Computed values

We ran r2SCAN on intermetallic Mn<sub>6</sub>RhPt (P4/mmm, #123) and found that its total magnetic moment per atom is 0.89 Bohr magnetons per atom.
When the magnesium beryllium telluride MgBeTe<sub>2</sub> (I-42d, #122) is calculated with Boltzmann equation in the hybrid HSE06, the κ<sub>C</sub>/(κ<sub>P</sub> + κ<sub>C</sub>) at room temperature (phonon BTE, HSE06) is 1.00 %, the anisotropy factor κ<sub>lat</sub>(max)/κ<sub>lat</sub>(min) at room temperature from the BTE with the HSE06 hybrid functional is 1.15, the min. principal κ<sub>L</sub> (300 K, BTE, HSE06) is 14.77 W/(m·K), the HSE06 mean relative line width of the phonon modes at room temperature from the Peierls-Boltzmann equation is 0.50 % and the Tr(κ<sub>ph</sub>)/3 at room temperature at the HSE06 level is 16.2 W/(m·K).
We ran r2SCAN on the hafnium copper germanide Hf<sub>2</sub>CuGe<sub>4</sub> (Cmcm, #63) and found that its second-largest principal plasma energy ħω_p as a fraction of the largest is 0.94, its solar absorptance α<sub>s</sub> (flat surface) is 41 %, its visible light transmittance of a film 10 nm thick is 19 %, its plasmonic quality factor −ε<sub>1</sub>/ε<sub>2</sub> at 633 nm is 0.00, its reflectance at 633 nm is 58 % and its polarization contrast in reflectance at 633 nm is 1 points.
When the hafnium titanium carbide Hf<sub>2</sub>TiC<sub>2</sub> (C2/m, #12) is calculated with r²SCAN, with independent particles, the optical constant k of the film at 365 nm is 1.95 and the thin-film refractive index (n) at λ = 365 nm is 2.58.
We ran r²SCAN+U on Gd2MoO6 (I41/acd) and found that its bulk modulus is 120 GPa.
When the strontium zinc oxide SrZn<sub>2</sub>O<sub>3</sub> (Cmc2<sub>1</sub>, #36) is calculated with PBEsol, the bulk modulus is 111 GPa.
We ran r2SCAN on a (151)-oriented surface of strontium platinum phosphide Sr<sub>2</sub>Pt<sub>8</sub>P (Amm2, #38) and found that its E<sub>surf</sub> is 1.38 J/m2.
We ran HSE06+D3 on Te2SeO7 (Pmn21) and found that its total magnetic moment per atom is 0.00 Bohr magnetons per atom.
We ran an independent-particle absorption spectrum (r²SCAN, shifted to G0W0's gap) on Mg4CdTe5 (P3m1) and found that its calculated absorption onset relative to the band gap is 0.00 eV, its birefringence at 589 nm is 0.011 and its index of refraction at 589 nm is 2.37.
When Na<sub>3</sub>GeTaSi<sub>3</sub>O<sub>12</sub> (Ia-3, #206) is calculated with r2SCAN, the calculated E<sub>g</sub> is 4.16 eV.
We ran r²SCAN+rVV10 on the lithium tin sulfide LiSn<sub>4</sub>S<sub>8</sub> (R-3m, #166) and found that its formation energy is -0.62 eV per atom.
We ran Boltzmann equation in r²SCAN on the mercury beryllium selenide Hg<sub>3</sub>BeSe<sub>4</sub> (P-43m, #215) and found that its fraction of the phonon thermal conductivity carried by interband tunneling at room temperature (r2SCAN BTE) is 16.73 %, its ratio of largest to smallest principal lattice thermal conductivity at room temperature from the phonon Boltzmann equation at the r²SCAN level is 1.00, its lattice thermal conductivity along the least conductive direction at room temperature (BTE, r2SCAN) is 0.86 W/(m·K), its mean phonon Γ/ω at room temperature (r2SCAN BTE) is 7.68 % and its average κ<sub>L</sub> (r2SCAN, 300 K) is 0.86 W/(m·K).